DFT results

copper at the coincidence-lattice interface of iridium (111) with the nitrogen-terminated (0001) face of WC-type TaN, one solute atom per 1.02 nm², with TaN strained 2.7% and 2.7% to fit a 16:13 surface-cell match at 13.9° rotation by DFT-r2SCAN (remark: this method missed its lab check; an idealized interface, with no sites tried inside the TaN; the fracture surfaces are metastable) => Rice-Wang strengthening energy per solute atom (positive = strengthening, negative = embrittling), solute remaining on the TaN surface 1.00 eV, W_sep(segregated) − W_sep(clean) per unit area, solute on the TaN fracture surface 0.16 J m-2
SiHI2 on EtCp-precovered (1.9 nm⁻²) Co/Si-terminated CoSi(100), lateral cell area: 1.56 nm² by rev-vdW-DF2 => net Bader charge of the adsorbate -0.22 e, work function shift upon adsorption 0.45 eV, highest harmonic vibrational frequency of the adsorbate 2064 cm⁻¹
amorphous phase of WO3, one N2 molecule by r²SCAN+rVV10 (remark: not checked against measurements; a learned potential made the glass; its cells are open ones, with large voids; in some cells the gas only turns or shifts at the saddle, or a lower path may be missing, or the top is approximate, as no saddle converged, or what the saddle joins is unconfirmed, or counted from a lower form of the glass, or the barrier is only a lower bound for its path) => median diffusion barrier over 3 cells (highest point on the lowest-barrier path through the glass, relative to the lowest-energy site) 0.18 eV, migration energy Em including zero-point energy (highest point of the easiest path across the glass, relative to the most stable site, 3-cell median) 0.16 eV
amorphous In-Ga-Zn oxide (In:Ga:Zn = 2:1:2), O atom (bonded to 2 In and 2 Zn; 3.44 Å from the defect) at an O vacancy (charge 0; the missing O was bonded to 2 Ga and 1 Zn; nearest metals Ga at 1.3 Å, Zn at 1.9 Å, Ga at 2.7 Å, Zn at 2.8 Å and In at 3.4 Å) by LAK on r²SCAN geometries (remark: such values missed their lab check; a learned potential made the glass; includes a lasting rearrangement of the glass) => ¹⁷O quadrupole coupling constant (C_Q) -2.30 MHz
zinc blende aluminum arsenide (F-43m, #216), antisite Al on the As sublattice (AlAs), net magnetization 0 μB (q = +4), 1 μB (q = +3) by DD-r²SCAN (remark: one charge is never the lowest (negative U); such values missed their lab check) => relaxation energy in charge state +4, from the equilibrium geometry of charge state +3 0.50 eV, Huang–Rhys factor in charge state +4, starting from the geometry of charge state +3 24, effective phonon energy at charge +4, +4/+3 configuration coordinate 20 meV, relaxation energy in charge state +3, from the equilibrium geometry of charge state +4 0.47 eV, Huang–Rhys factor in charge state +3, starting from the geometry of charge state +4 25, effective phonon energy at charge +3, +4/+3 configuration coordinate 18 meV
manganese adatom on iridium (110) by DFT-PBEsol => energy change for site exchange with a surface atom 0.388 eV
carbon (C) (Fd-3m, #227), Ge–O complex (GeC–OC), charge +1, spin 1/2, about Cs symmetry, nucleus: C with 4 C at 1.53 to 1.54 Å, 3.7 Å from the atom with the most spin, mean of 2 alike by PBEsol on HSE06 geometries => A_iso(¹³C) 11.9 MHz, ¹³C anisotropic hyperfine parameter b (A∥ = a + 2b) 1.54 MHz, spin-up minus spin-down electron count in the atom's Voronoi cell 0.011 electrons
vacancy-compensated Ho-doped Pca2₁ ZrO2, Ho on 6.25% of cation sites and vacancies on 1.56% of O sites, zero pressure, one Zr30Ho2O63 SQS by r²SCAN+rVV10 => volumetric mass density 6.173 g/cc, effective polar phonon frequency 298 cm⁻¹
the reaction Al(CH3)3* → Al(CH3)2* + CH3* on Al-terminated γ-TiAl(110) precovered with 8.8 Cl per nm², 1.37 nm² cell by harmonic transition-state theory on optB88-vdW//rev-vdW-DF2 (remark: the same calculation in rev-vdW-DF2 missed its lab check on clean surfaces' barriers; the surface itself rearranges; the layer rearranges into a lower form than its reference; an adsorbed state may be short-lived; the layer has a lower arrangement that the search missed; counts from the reactant's rearranged layer; the search may have missed a lower arrangement of the layer; may include a further rebuilding of the surface; the layer is metastable) => log10 of the forward rate coefficient in s⁻¹ at 200 °C 7.9, log10 of the forward rate coefficient in s⁻¹ at 300 °C 8.7, log10 of the forward rate coefficient in s⁻¹ at 400 °C 9.4
an O vacancy with added N near the interface of amorphous HfO2 on monolayer WS2, 1.1 Å into the amorphous HfO2 from interface 1 by HISS (remark: one site in one model; a metastable level in HSE06; the same calculation in HSE06 missed its lab check) => CTL (+1/0) referenced to the VBM of single-layer WS2 1.79 eV, CTL (0/-1) referenced to the VBM of single-layer WS2 1.84 eV
bare GaN (10-10) substrate, Si atom (in H2ISi; bonded to 2 H and I, and to N of the surface) of reacted SiH2I2 (split into H2ISi (on Ga and N) and I (on Ga)), coverage = 1.01/nm2 by r²SCAN ΔSCF on r²SCAN+rVV10 geometries (remark: not checked against measurements; other products may be lower) => Si 2p3/2 core-level shift relative to Si bonded to 2 H and 2 I in gas-phase SiH2I2 -1.55 eV, initial-state component of the Si 2p3/2 chemical shift with respect to silicon bonded to 2 hydrogen and 2 iodine atoms in gaseous SiH2I2 -0.32 eV, electronic relaxation component of the Si 2p3/2 core-electron binding energy (CEBE) shift from Si coordinated by 2 H and 2 I in gas-phase SiH2I2 -1.23 eV
amorphous In-Zn oxide (In:Zn = 1:3), O atom (bonded to 1 In and 2 Zn; 3.27 Å from the defect) at an O vacancy holding one H (charge +1; as H on metal; the missing O was bonded to 4 Zn; nearest metals Zn at 1.9 Å, Zn at 2.0 Å, Zn at 2.1 Å, Zn at 2.7 Å and Zn at 3.4 Å) by DFT-r2SCAN (remark: not checked against measurements; a learned potential made the glass; without the cell's charged background, about 0.2 eV higher per unit of positive charge; with the core hole its sign may differ) => initial-state O 1s binding energy relative to the average for oxygen in the defect-free film -0.04 eV, O 1s BE shift (initial state only, same atom, defective minus pristine) 0.06 eV